- U2Co3Ge (space group P63/mmc): r²SCAN magnetic moment 0.42 μB per atom
- Pd13Ni2 (space group P-1): v2-sregTM magnetic moment 0.44 μB per atom
- (010)-oriented TiCo2NiSi2 surface (space group P21/m), 7.3 Å film: GGA-PBEsol theoretical bandgap energy 0.00 eV
- SrTe (space group P63/mmc): OFR2 heat of formation -1.82 eV atom⁻¹
- (110)-oriented FeCo4Al3 surface (space group P4/mmm), 4.0 Å film: GGA-PBEsol electronic DOS in a window of about ±0.2 eV centered on the Fermi energy 1.265 states/eV per atom, spin polarization near EF -59.68 %, maximum atom-resolved spin moment 2.717 μ_B
- InGa2Al3P6 (space group P-4m2), neutral P antisite on the Al site (site 2 of 2), 24-atom cell, from the pure elements: r2SCAN+D3(BJ)-ATM E_form 3.44 eV
- (100)-oriented WMoCr surface (space group P4/nmm), 4.6 Å film: mBEEF (remark: doubtful) electronic DOS in a window of about ±0.2 eV centered on the Fermi energy 0.988 states/eV per atom
- Cd3NiAu2 (space group P4/mmm): PET-OMat-S (machine-learned potential) mean atomic volume 18.0 Å^3/atom
- MoCo5 (space group P-62m): EAM (force field) (remark: without LO-TO splitting) maximum zone-center phonon frequency (no LO-TO splitting) 304 cm-1
- Ca3MgF8 (space group Immm): r²SCAN Debye temperature from elastic constants 397.1 K
- Y2InP (space group R-3m), (11-20) surface, 7.7 Å film: HISS WF 3.01 eV
- Zr2InN (space group P63/mmc), W incorporated on the Zr sublattice, 1 in 16: r2SCAN+SOC electronic DOS in a window of about ±0.4 eV centered on the Fermi energy 0.402 states/eV per atom
- ZrTaV2Ge2 (space group P4mm), Hf incorporated on the Zr sublattice, 1 in 4: GGA-PBEsol electronic DOS in a window of about ±0.4 eV centered on the Fermi energy 0.496 states/eV per atom
- YAgSn, (10-10) slab, about 8 Å thick, with Zn for the outermost Ag: SOGGA theoretical bandgap energy 0.00 eV
- Ta5Ru3 (space group P4/mmm): MACE-MPA-0 (machine-learned potential) mean atomic volume 16.4 Å^3/atom
- In3GaAl3N7 (space group R3m), neutral In monovacancy (site 3 of 3), 42-atom cell: GGA-PBEsol total spin moment per cell 3 μ_B, maximum atom-resolved spin moment 0.572 μ_B
- (10-10)-oriented IrNi5 surface (space group P-62m), 7.5 Å film: GGA-PBEsol mean nearest-neighbour distance 2.404 Å, geometric slab thickness excluding atomic radii 6.029 Å, shortest nearest-neighbor distance 2.389 Å
- PdAu6Sn (space group P-6m2): r²SCAN electronic DOS in a window of about ±0.4 eV centered on the Fermi energy 0.314 states/eV per atom
- (11-20)-oriented Y3AsS2 surface (space group P-3m1), 3.9 Å film: HSE theoretical bandgap energy 0.00 eV
- Mg2Cd3S3Te2 (space group Cm), neutral S vacancy (site 1 of 3), 30-atom cell, from the pure elements: HSE (remark: doubtful: it includes the strain energy of another functional's geometry) E_form 4.53 eV
- La2Pt3GaSi4 (space group P-4m2), neutral Si monovacancy (site 1 of 3), 30-atom cell, from the pure elements: r²SCAN E_form 1.87 eV
- CrVO4-type AlPO4: r²SCAN lattice parameter a 5.109 Å, lattice constant b 7.568 Å, c 5.994 Å
- Sc10Ga3As3 (space group P-62m): PET-OMAD-S (machine-learned potential) second-order elastic constant C44 56.21 GPa, νH 0.201
- Hf3IrAu2Al3 (space group P31m), neutral Ir-on-Al antisite, 27-atom cell: r2SCAN+SOC electronic DOS in a window of about ±0.4 eV centered on the Fermi energy 0.532 states/eV per atom